Relaxed structures from a DFT study of the reaction SiH3CH3* → CH3* + SiH3* on Si-terminated Mo3Si(110) precovered with 3.7 N(CH3)2 per nm²

They can include metastable forms and reference structures, such as a clean host or a free molecule. Learned potentials proposed many of the starting structures, and made any amorphous part.

A slab (C10H30Mo48N5Si24), relaxed in rev-vdW-DF2 with the first 32 atoms held:
117
Lattice="11.9807 0 0 -3.9936 11.2955 0 0 0 25" pbc="T T F"
Si 5.99 0 6
Si 9.984 1.412 6
Si 1.997 2.824 6
Si 5.99 4.236 6
Si -1.997 5.648 6
Si 1.997 7.06 6
Si 5.99 8.472 6
Si -1.997 9.884 6
Mo 0.499 0.706 6.865
Mo 3.494 0.706 6.865
Mo -0.499 3.53 6.865
Mo 8.486 3.53 6.865
Mo 4.493 6.354 6.865
Mo 7.488 6.354 6.865
Mo 0.499 9.178 6.865
Mo 3.494 9.178 6.865
Mo 7.987 0.706 7.729
Mo 5.99 2.118 7.729
Mo 3.994 3.53 7.729
Mo 1.997 4.942 7.729
Mo 0 6.354 7.729
Mo -1.997 7.766 7.729
Mo 7.987 9.178 7.729
Mo 5.99 10.589 7.729
Mo 1.498 2.118 8.594
Mo 10.483 2.118 8.594
Mo 6.489 4.942 8.594
Mo 9.485 4.942 8.594
Mo 2.496 7.766 8.594
Mo 5.491 7.766 8.594
Mo -1.498 10.589 8.594
Mo 1.498 10.589 8.594
Si 0.001 0.007 9.448
Si 3.987 1.406 9.445
Si 7.992 2.834 9.428
Si 4.002 5.654 9.426
Si 7.978 7.055 9.423
Si 3.977 9.879 9.436
Si 0.01 4.228 9.455
Si 0 8.476 9.465
Mo 9.419 0.628 10.311
Mo 6.535 0.8 10.322
Mo 5.44 3.433 10.306
Mo 2.561 3.597 10.332
Mo 1.452 6.322 10.333
Mo -1.45 6.403 10.322
Mo -2.531 9.092 10.319
Mo 6.53 9.25 10.323
Mo 9.974 3.521 11.128
Mo 7.989 4.931 11.134
Mo 5.98 6.361 11.127
Mo 3.997 7.787 11.145
Mo 0.003 10.604 11.141
Mo 1.995 0.703 11.154
Mo 0 2.116 11.178
Mo 2.002 9.182 11.169
Mo 3.563 5.093 11.993
Mo 8.404 7.62 11.983
Mo 7.536 2.199 12.11
Mo 0.496 4.944 12.062
Mo -0.461 7.792 12.117
Mo 4.461 10.526 12.084
Mo 7.527 10.628 12.052
Mo 4.399 2.022 12.16
Si 5.932 4.162 12.642
Si 6.037 0.09 12.685
Si 9.935 1.342 12.69
Si 1.994 2.917 12.732
Si -2.061 9.832 12.716
Si -1.975 5.648 12.827
Si 6.031 8.473 12.818
Si 1.975 7.084 12.894
N -1.275 8.932 14.119
N 3.083 2.452 14.153
H 2.389 0.469 14.324
H 3.707 8.985 14.339
H 0.453 10.134 14.309
H -0.09 4.358 14.525
H 3.628 4.475 14.539
N 9.896 5.036 14.488
H 5.655 6.106 14.479
H 8.908 7.859 14.525
N 2.356 7.394 14.606
N 6.203 8.131 14.553
H 7.864 5.474 14.659
H 10.682 3.095 14.865
C -0.195 9.501 14.928
C 2.722 1.288 14.972
H 8.271 3.784 15.047
C -1.061 4.173 15.024
C -2.173 8.226 15.047
H 7.006 10.036 14.964
C 3.515 3.517 15.072
C 8.62 4.839 15.133
C 2.994 8.605 15.087
H 1.394 5.644 15.239
C 5.801 6.907 15.218
H 0.394 8.679 15.349
H 2.282 9.422 15.304
H 4.492 3.258 15.516
H -1.659 7.357 15.485
C 6.524 9.195 15.49
H 3.599 0.965 15.554
H 1.903 1.539 15.674
C 1.852 6.544 15.667
H 4.86 7.02 15.783
H -0.601 10.097 15.764
H 2.773 3.65 15.879
H 6.575 6.593 15.941
H -2.494 8.914 15.851
H 3.541 8.404 16.023
H 5.622 9.589 15.999
H -0.929 4.341 16.111
H 8.678 5.088 16.211
H 2.67 6.231 16.347
H 1.087 7.048 16.294
H 7.213 8.824 16.27
